Relaxed structures from a DFT study of a neutral Sn atom on C's site in clean diamond(001)-2×1

They can include metastable forms and reference structures, such as a clean host or a free molecule. Learned potentials proposed many of the starting structures, and made any amorphous part.

A slab (C223H16Sn), relaxed in r2SCAN+rVV10 with the first 48 atoms held:
240
Lattice="10.0618 0 0 0 10.0618 0 0 0 25" pbc="T T F"
H 1.184 0 6
H 3.847 0 6
H 6.215 0 6
H 8.878 0 6
H 1.184 2.515 6
H 3.847 2.515 6
H 6.215 2.515 6
H 8.878 2.515 6
H 1.184 5.031 6
H 3.847 5.031 6
H 6.215 5.031 6
H 8.878 5.031 6
H 1.184 7.546 6
H 3.847 7.546 6
H 6.215 7.546 6
H 8.878 7.546 6
C 0.8 0 7.01
C 4.231 0 7.01
C 5.831 0 7.01
C 9.262 0 7.01
C 0.8 2.515 7.01
C 4.231 2.515 7.01
C 5.831 2.515 7.01
C 9.262 2.515 7.01
C 0.8 5.031 7.01
C 4.231 5.031 7.01
C 5.831 5.031 7.01
C 9.262 5.031 7.01
C 0.8 7.546 7.01
C 4.231 7.546 7.01
C 5.831 7.546 7.01
C 9.262 7.546 7.01
C 1.258 1.258 7.785
C 3.773 1.258 7.785
C 6.289 1.258 7.785
C 8.804 1.258 7.785
C 1.258 3.773 7.785
C 3.773 3.773 7.785
C 6.289 3.773 7.785
C 8.804 3.773 7.785
C 1.258 6.289 7.785
C 3.773 6.289 7.785
C 6.289 6.289 7.785
C 8.804 6.289 7.785
C 1.258 8.804 7.785
C 3.773 8.804 7.785
C 6.289 8.804 7.785
C 8.804 8.804 7.785
C 2.516 1.257 8.624
C 7.546 1.257 8.624
C 2.515 3.773 8.624
C 7.546 3.773 8.624
C 2.516 6.289 8.624
C 7.546 6.289 8.624
C 2.516 8.804 8.624
C 7.546 8.804 8.624
C 0 1.256 8.78
C 5.031 1.257 8.783
C 0 3.773 8.78
C 5.031 3.773 8.783
C 0 6.29 8.78
C 5.031 6.289 8.783
C 0 8.804 8.777
C 5.031 8.804 8.782
C 2.515 2.515 9.547
C 7.547 2.515 9.548
C 2.515 5.032 9.547
C 7.547 5.032 9.548
C 2.516 7.548 9.548
C 7.546 7.548 9.548
C 2.516 10.06 9.548
C 7.546 10.06 9.548
C 0 2.514 9.63
C 5.031 2.515 9.635
C 0 5.032 9.63
C 5.031 5.032 9.635
C 5.031 7.548 9.635
C 0 7.551 9.628
C 0 10.057 9.628
C 5.031 10.06 9.635
C 1.266 2.513 10.479
C 3.762 2.514 10.483
C 6.3 2.514 10.483
C 8.796 2.513 10.479
C 1.266 5.033 10.479
C 3.762 5.032 10.483
C 6.3 5.032 10.483
C 8.796 5.033 10.479
C 3.763 7.548 10.484
C 6.299 7.548 10.484
C 1.265 7.551 10.477
C 8.797 7.551 10.477
C 1.265 10.057 10.477
C 3.763 10.06 10.484
C 6.299 10.06 10.484
C 8.797 10.057 10.477
C 1.264 1.247 11.362
C 8.798 1.247 11.362
C 3.759 1.254 11.373
C 6.303 1.254 11.373
C 1.266 3.773 11.367
C 3.758 3.773 11.372
C 6.303 3.773 11.372
C 8.796 3.773 11.367
C 1.264 6.299 11.362
C 3.759 6.292 11.373
C 6.303 6.292 11.373
C 8.798 6.299 11.362
C 1.269 8.804 11.373
C 3.762 8.804 11.379
C 6.3 8.804 11.379
C 8.793 8.804 11.373
C 2.5 1.243 12.248
C 7.561 1.243 12.248
C 2.5 6.303 12.248
C 7.561 6.303 12.248
C 0 1.251 12.259
C 5.031 1.256 12.269
C 0 3.773 12.263
C 2.507 3.773 12.254
C 5.031 3.773 12.265
C 7.555 3.773 12.254
C 0 6.295 12.259
C 5.031 6.29 12.269
C 0 8.804 12.266
C 2.515 8.804 12.269
C 5.031 8.804 12.274
C 7.547 8.804 12.269
C 2.489 2.484 13.116
C 7.573 2.484 13.116
C 2.489 5.062 13.116
C 7.573 5.062 13.116
C 5.031 0.002 13.174
C 0 2.509 13.159
C 5.031 2.517 13.161
C 0 5.038 13.159
C 5.031 5.029 13.161
C 0 7.548 13.164
C 2.513 7.549 13.153
C 5.031 7.545 13.174
C 7.549 7.549 13.153
C 0 10.06 13.164
C 2.513 10.059 13.153
C 7.549 10.059 13.153
C 1.266 2.506 14.045
C 3.698 2.495 14.014
C 6.364 2.495 14.014
C 8.796 2.506 14.045
C 1.266 5.04 14.045
C 8.796 5.04 14.045
C 3.698 5.051 14.014
C 6.364 5.051 14.014
C 1.277 7.549 14.052
C 3.751 7.548 14.061
C 6.311 7.548 14.061
C 8.785 7.549 14.052
C 1.277 10.06 14.052
C 3.751 10.06 14.061
C 6.311 10.06 14.061
C 8.785 10.06 14.052
C 3.475 3.773 14.78
C 6.587 3.773 14.78
C 1.275 1.254 14.944
C 8.787 1.254 14.944
C 1.237 3.773 14.947
C 8.825 3.773 14.947
C 1.275 6.292 14.944
C 8.787 6.292 14.944
C 1.278 8.804 14.944
C 8.784 8.804 14.944
C 3.743 1.249 14.963
C 6.318 1.249 14.963
C 3.743 6.297 14.963
C 6.318 6.297 14.963
C 3.752 8.804 14.955
C 6.31 8.804 14.955
C 5.031 1.168 15.817
C 0 1.254 15.764
C 0 3.773 15.761
Sn 5.031 3.773 15.826
C 0 6.292 15.764
C 5.031 6.379 15.817
C 0 8.804 15.763
C 5.031 8.804 15.792
C 2.511 1.25 15.928
C 7.55 1.25 15.928
C 2.442 3.773 15.904
C 7.62 3.773 15.904
C 2.511 6.296 15.928
C 7.55 6.296 15.928
C 2.514 8.804 15.921
C 7.548 8.804 15.921
C 0 2.512 16.603
C 0 5.034 16.603
C 0 7.549 16.602
C 5.031 7.596 16.629
C 5.031 10.012 16.629
C 0 10.059 16.602
C 5.031 2.202 16.85
C 2.504 2.499 16.882
C 7.558 2.499 16.882
C 2.504 5.047 16.882
C 7.558 5.047 16.882
C 5.031 5.344 16.851
C 2.514 7.553 16.869
C 7.548 7.553 16.869
C 2.514 10.055 16.869
C 7.548 10.055 16.869
C 1.161 2.511 17.665
C 8.901 2.511 17.665
C 1.161 5.036 17.665
C 8.901 5.036 17.665
C 1.166 7.549 17.662
C 8.896 7.549 17.662
C 3.859 7.56 17.687
C 6.202 7.56 17.687
C 3.859 10.048 17.687
C 6.202 10.048 17.687
C 1.166 10.059 17.662
C 8.896 10.059 17.662
C 3.832 2.449 17.797
C 6.23 2.45 17.797
C 3.832 5.097 17.797
C 6.23 5.097 17.797
C 0.697 3.773 18.346
C 9.365 3.773 18.346
C 0.696 6.293 18.35
C 9.366 6.293 18.35
C 0.697 8.804 18.35
C 9.365 8.804 18.35
C 0.696 1.253 18.35
C 9.366 1.253 18.35
C 4.341 3.773 18.389
C 5.721 3.773 18.389
C 4.324 8.804 18.374
C 5.738 8.804 18.374
C 4.265 1.182 18.522
C 5.795 1.183 18.52
C 4.265 6.364 18.522
C 5.795 6.364 18.521

A slab (C223H16Sn), relaxed in r2SCAN+rVV10 with the first 48 atoms held:
240
Lattice="10.0618 0 0 0 10.0618 0 0 0 25" pbc="T T F"
H 1.184 0 6
H 3.847 0 6
H 6.215 0 6
H 8.878 0 6
H 1.184 2.515 6
H 3.847 2.515 6
H 6.215 2.515 6
H 8.878 2.515 6
H 1.184 5.031 6
H 3.847 5.031 6
H 6.215 5.031 6
H 8.878 5.031 6
H 1.184 7.546 6
H 3.847 7.546 6
H 6.215 7.546 6
H 8.878 7.546 6
C 0.8 0 7.01
C 4.231 0 7.01
C 5.831 0 7.01
C 9.262 0 7.01
C 0.8 2.515 7.01
C 4.231 2.515 7.01
C 5.831 2.515 7.01
C 9.262 2.515 7.01
C 0.8 5.031 7.01
C 4.231 5.031 7.01
C 5.831 5.031 7.01
C 9.262 5.031 7.01
C 0.8 7.546 7.01
C 4.231 7.546 7.01
C 5.831 7.546 7.01
C 9.262 7.546 7.01
C 1.258 1.258 7.785
C 3.773 1.258 7.785
C 6.289 1.258 7.785
C 8.804 1.258 7.785
C 1.258 3.773 7.785
C 3.773 3.773 7.785
C 6.289 3.773 7.785
C 8.804 3.773 7.785
C 1.258 6.289 7.785
C 3.773 6.289 7.785
C 6.289 6.289 7.785
C 8.804 6.289 7.785
C 1.258 8.804 7.785
C 3.773 8.804 7.785
C 6.289 8.804 7.785
C 8.804 8.804 7.785
C 2.515 1.257 8.625
C 7.548 1.256 8.622
C 2.515 3.774 8.625
C 7.548 3.775 8.622
C 2.516 6.29 8.626
C 7.549 6.292 8.622
C 2.516 8.803 8.626
C 7.549 8.801 8.622
C 5.032 1.257 8.783
C 10.058 1.255 8.78
C 5.032 3.774 8.783
C 10.058 3.776 8.78
C 5.03 6.29 8.784
C 10.057 6.292 8.779
C 5.03 8.803 8.784
C 10.057 8.8 8.779
C 2.512 2.515 9.546
C 7.55 2.515 9.544
C 2.513 5.035 9.548
C 7.552 5.041 9.541
C 2.513 10.057 9.548
C 7.552 10.051 9.541
C 5.034 2.515 9.633
C 10.057 2.515 9.63
C 5.033 5.035 9.634
C 10.054 5.042 9.626
C 2.515 7.546 9.555
C 5.03 7.546 9.641
C 7.547 7.546 9.551
C 10.06 7.546 9.637
C 5.033 10.058 9.635
C 10.054 10.051 9.626
C 1.258 2.515 10.472
C 3.762 2.515 10.482
C 6.311 2.515 10.472
C 8.794 2.515 10.487
C 1.252 5.046 10.468
C 3.762 5.034 10.488
C 6.317 5.046 10.468
C 8.793 5.038 10.484
C 1.266 7.546 10.491
C 3.762 7.546 10.495
C 6.3 7.546 10.491
C 8.793 7.546 10.49
C 1.252 10.046 10.468
C 6.317 10.047 10.468
C 3.762 10.059 10.488
C 8.793 10.055 10.484
C 1.243 1.225 11.34
C 6.33 1.227 11.341
C 1.243 3.806 11.34
C 6.33 3.804 11.341
C 3.76 1.258 11.369
C 8.793 1.25 11.376
C 3.76 3.773 11.369
C 8.793 3.781 11.376
C 1.265 6.292 11.382
C 3.76 6.288 11.389
C 6.305 6.292 11.381
C 8.792 6.291 11.383
C 1.265 8.801 11.382
C 3.76 8.805 11.389
C 6.305 8.801 11.381
C 8.792 8.801 11.383
C 2.459 1.235 12.223
C 5.089 1.237 12.221
C 2.459 3.796 12.223
C 5.089 3.794 12.221
C 7.56 1.249 12.269
C 10.051 1.248 12.27
C 7.56 3.782 12.269
C 10.051 3.783 12.27
C 2.512 6.291 12.282
C 5.033 6.29 12.281
C 7.548 6.291 12.279
C 10.06 6.292 12.279
C 2.512 8.802 12.282
C 5.033 8.803 12.281
C 7.548 8.801 12.278
C 10.06 8.801 12.279
C 2.251 2.515 12.969
C 5.295 2.515 12.988
C 7.591 2.515 13.165
C 10.02 2.515 13.183
C 2.504 5.039 13.174
C 5.041 5.037 13.185
C 7.551 5.035 13.165
C 10.058 5.036 13.179
C 0 7.546 13.182
C 2.514 7.546 13.174
C 5.033 7.546 13.184
C 7.548 7.546 13.168
C 2.504 10.053 13.174
C 5.041 10.056 13.185
C 7.551 10.057 13.165
C 10.058 10.057 13.179
C 1.208 2.515 14.045
C 6.38 2.515 14.039
Sn 3.759 2.515 14.09
C 8.788 2.515 14.064
C 1.272 5.038 14.075
C 6.314 5.037 14.069
C 8.784 5.034 14.069
C 3.748 5.102 14.108
C 1.277 7.546 14.076
C 3.755 7.546 14.082
C 6.312 7.546 14.07
C 8.784 7.546 14.07
C 3.748 9.99 14.108
C 1.272 10.055 14.075
C 6.314 10.055 14.069
C 8.784 10.058 14.069
C 1.269 1.243 14.97
C 6.316 1.247 14.961
C 8.784 1.254 14.962
C 1.269 3.788 14.97
C 6.316 3.784 14.961
C 8.784 3.777 14.962
C 1.275 6.293 14.973
C 3.755 6.333 14.973
C 6.313 6.293 14.966
C 8.783 6.289 14.964
C 1.275 8.8 14.973
C 3.755 8.76 14.973
C 6.313 8.8 14.966
C 8.783 8.803 14.964
C 3.737 0.982 15.187
C 3.737 4.049 15.187
C 10.059 1.252 15.79
C 10.059 3.779 15.79
C 5.043 6.301 15.803
C 10.059 6.291 15.791
C 5.043 8.792 15.803
C 10.059 8.802 15.791
C 5.062 1.202 15.853
C 7.546 1.254 15.935
C 5.062 3.829 15.853
C 7.546 3.777 15.935
C 7.546 6.29 15.936
C 7.546 8.803 15.936
C 2.495 1.192 16.022
C 2.495 3.838 16.022
C 2.506 6.303 15.964
C 2.506 8.79 15.964
C 0 2.515 16.625
C 10.057 5.037 16.638
C 5.039 7.546 16.643
C 10.053 7.546 16.63
C 10.057 10.056 16.638
C 5.041 2.515 16.654
C 5.074 5.059 16.684
C 5.074 10.034 16.684
C 2.519 2.515 16.923
C 7.546 2.515 16.875
C 7.549 5.035 16.888
C 2.505 7.546 16.907
C 7.542 7.546 16.876
C 7.549 10.058 16.888
C 2.484 5.061 16.958
C 2.484 10.032 16.958
C 1.159 2.515 17.703
C 3.875 2.515 17.713
C 6.208 2.515 17.695
C 8.889 2.515 17.674
C 1.148 5.05 17.733
C 3.868 5.045 17.737
C 6.224 5.047 17.734
C 8.884 5.033 17.686
C 1.146 7.546 17.706
C 3.87 7.546 17.704
C 6.205 7.546 17.692
C 8.876 7.546 17.677
C 1.148 10.043 17.734
C 3.868 10.047 17.737
C 6.224 10.046 17.734
C 8.884 10.06 17.686
C 0.677 1.257 18.388
C 4.35 1.254 18.399
C 5.749 1.254 18.397
C 9.347 1.26 18.37
C 0.677 3.774 18.387
C 4.35 3.777 18.399
C 5.749 3.777 18.397
C 9.347 3.771 18.369
C 0.661 6.299 18.399
C 4.342 6.301 18.412
C 5.749 6.304 18.407
C 9.332 6.295 18.376
C 0.661 8.794 18.399
C 4.342 8.792 18.412
C 5.749 8.789 18.407
C 9.332 8.798 18.376

A slab (C223H16Sn), relaxed in r2SCAN+rVV10 with the first 48 atoms held:
240
Lattice="10.0618 0 0 0 10.0618 0 0 0 25" pbc="T T F"
H 1.184 0 6
H 3.847 0 6
H 6.215 0 6
H 8.878 0 6
H 1.184 2.515 6
H 3.847 2.515 6
H 6.215 2.515 6
H 8.878 2.515 6
H 1.184 5.031 6
H 3.847 5.031 6
H 6.215 5.031 6
H 8.878 5.031 6
H 1.184 7.546 6
H 3.847 7.546 6
H 6.215 7.546 6
H 8.878 7.546 6
C 0.8 0 7.01
C 4.231 0 7.01
C 5.831 0 7.01
C 9.262 0 7.01
C 0.8 2.515 7.01
C 4.231 2.515 7.01
C 5.831 2.515 7.01
C 9.262 2.515 7.01
C 0.8 5.031 7.01
C 4.231 5.031 7.01
C 5.831 5.031 7.01
C 9.262 5.031 7.01
C 0.8 7.546 7.01
C 4.231 7.546 7.01
C 5.831 7.546 7.01
C 9.262 7.546 7.01
C 1.258 1.258 7.785
C 3.773 1.258 7.785
C 6.289 1.258 7.785
C 8.804 1.258 7.785
C 1.258 3.773 7.785
C 3.773 3.773 7.785
C 6.289 3.773 7.785
C 8.804 3.773 7.785
C 1.258 6.289 7.785
C 3.773 6.289 7.785
C 6.289 6.289 7.785
C 8.804 6.289 7.785
C 1.258 8.804 7.785
C 3.773 8.804 7.785
C 6.289 8.804 7.785
C 8.804 8.804 7.785
C 2.494 1.235 8.598
C 7.549 1.257 8.634
C 2.518 3.773 8.62
C 7.547 3.773 8.637
C 2.494 6.311 8.598
C 7.549 6.289 8.634
C 2.512 8.804 8.631
C 7.548 8.804 8.632
C 5.07 1.236 8.762
C -0.001 1.257 8.791
C 0.001 3.773 8.794
C 5.033 3.773 8.783
C -0.001 6.29 8.791
C 5.07 6.31 8.762
C -0.001 8.804 8.79
C 5.04 8.804 8.788
C 2.498 2.457 9.511
C 2.498 5.089 9.511
C 5.056 2.464 9.602
C 7.551 2.514 9.567
C 7.551 5.032 9.567
C 5.056 5.083 9.602
C -0.001 7.548 9.648
C 7.551 7.548 9.563
C 2.511 7.56 9.558
C 5.043 7.558 9.646
C 2.511 10.049 9.558
C -0.001 10.06 9.648
C 5.043 10.05 9.646
C 7.551 10.06 9.563
C 10.059 2.513 9.651
C 10.059 5.033 9.651
C 3.753 2.249 10.311
C 3.753 5.298 10.311
C 1.26 2.504 10.509
C 6.31 2.507 10.514
C 8.795 2.514 10.509
C 1.26 5.043 10.509
C 6.31 5.039 10.514
C 8.795 5.032 10.509
C 8.796 7.548 10.505
C 1.266 7.551 10.503
C 3.767 7.59 10.509
C 6.307 7.551 10.506
C 3.767 10.018 10.509
C 1.266 10.057 10.503
C 6.307 10.057 10.506
C 8.796 10.061 10.505
C 3.76 1.186 11.376
C 1.264 1.251 11.403
C 6.31 1.251 11.405
C 8.794 1.254 11.403
C 1.198 3.773 11.434
Sn 3.773 3.773 11.412
C 6.377 3.773 11.438
C 8.796 3.773 11.411
C 1.264 6.295 11.403
C 6.31 6.295 11.405
C 8.794 6.292 11.403
C 3.76 6.36 11.376
C 1.269 8.804 11.401
C 3.765 8.804 11.399
C 6.308 8.804 11.404
C 8.794 8.804 11.401
C 2.505 1.249 12.299
C 5.046 1.25 12.3
C 7.554 1.253 12.303
C 10.058 1.253 12.303
C 7.595 3.773 12.304
C 10.02 3.773 12.301
C 2.505 6.297 12.299
C 5.046 6.296 12.3
C 7.554 6.293 12.303
C 10.058 6.294 12.303
C 0 8.804 12.299
C 2.515 8.804 12.299
C 5.037 8.804 12.3
C 7.551 8.804 12.3
C 2.246 3.773 12.504
C 5.306 3.773 12.506
C 7.563 2.506 13.201
C 10.051 2.506 13.213
C 7.563 5.041 13.201
C 10.051 5.041 13.213
C -0.001 7.549 13.203
C 2.513 7.549 13.19
C 5.038 7.548 13.203
C 7.552 7.549 13.191
C -0.001 10.059 13.203
C 2.513 10.06 13.19
C 5.038 10.06 13.203
C 7.552 10.059 13.191
C 2.459 2.493 13.25
C 5.096 2.493 13.266
C 2.459 5.054 13.25
C 5.096 5.053 13.266
C 3.755 0.001 14.088
C 1.251 2.482 14.139
C 3.754 2.515 14.109
C 6.344 2.483 14.139
C 8.788 2.507 14.102
C 3.754 5.031 14.109
C 8.788 5.039 14.102
C 1.251 5.065 14.139
C 6.344 5.064 14.139
C 3.755 7.546 14.088
C 6.318 7.55 14.096
C 8.786 7.549 14.094
C 1.274 7.55 14.096
C 1.274 10.058 14.096
C 6.318 10.058 14.096
C 8.786 10.059 14.094
C 1.262 1.241 15.01
C 6.332 1.241 15.011
C 8.785 1.25 14.995
C 3.755 1.255 14.989
C 1.269 3.773 15.007
C 3.754 3.773 14.995
C 6.326 3.773 15.007
C 8.786 3.773 14.992
C 1.262 6.305 15.01
C 3.755 6.292 14.989
C 6.332 6.305 15.011
C 8.785 6.296 14.995
C 1.277 8.804 14.986
C 3.754 8.804 14.981
C 6.314 8.804 14.986
C 8.785 8.804 14.987
C 10.054 1.246 15.824
C 5.036 1.253 15.811
C 5.037 3.773 15.812
C 10.057 3.773 15.82
C 5.036 6.293 15.811
C 10.054 6.301 15.824
C 5.033 8.804 15.803
C 10.061 8.804 15.812
C 7.556 1.246 15.975
C 2.514 1.252 15.964
C 2.514 3.773 15.967
C 7.554 3.773 15.971
C 2.514 6.294 15.964
C 7.556 6.301 15.975
C 2.517 8.804 15.956
C 7.551 8.804 15.963
C 5.034 2.514 16.647
C 5.034 5.033 16.647
C 5.033 7.549 16.646
C 5.033 10.059 16.646
C 10.058 2.512 16.656
C 10.058 5.035 16.656
C 10.058 7.552 16.658
C 10.058 10.056 16.658
C 2.516 2.514 16.906
C 7.552 2.512 16.913
C 2.516 5.033 16.906
C 7.552 5.034 16.913
C 2.517 7.549 16.903
C 7.553 7.551 16.914
C 2.518 10.06 16.904
C 7.553 10.057 16.914
C 1.17 2.514 17.709
C 3.864 2.514 17.705
C 6.202 2.514 17.708
C 8.896 2.513 17.717
C 1.17 5.033 17.709
C 3.864 5.032 17.705
C 6.201 5.032 17.708
C 8.896 5.033 17.717
C 1.172 7.549 17.709
C 3.864 7.548 17.704
C 6.201 7.549 17.708
C 8.896 7.552 17.72
C 1.172 10.059 17.709
C 3.864 10.06 17.704
C 6.201 10.06 17.708
C 8.896 10.057 17.72
C 0.703 1.256 18.395
C 4.333 1.256 18.389
C 5.73 1.256 18.391
C 9.367 1.255 18.4
C 0.702 3.773 18.393
C 4.334 3.773 18.389
C 5.73 3.773 18.391
C 9.368 3.773 18.397
C 0.703 6.291 18.394
C 4.333 6.29 18.388
C 5.73 6.29 18.39
C 9.368 6.291 18.4
C 0.707 8.804 18.401
C 4.332 8.804 18.391
C 5.729 8.804 18.392
C 9.369 8.804 18.407
